| crystal | space group | system | functional | work function φ [eV] |
|---|---|---|---|---|
| BaLaZn₂Si₂ | P3̄m1, No. 164 | (112̄0) slab, 8.5 Å thick film | r²SCAN | 3.0 |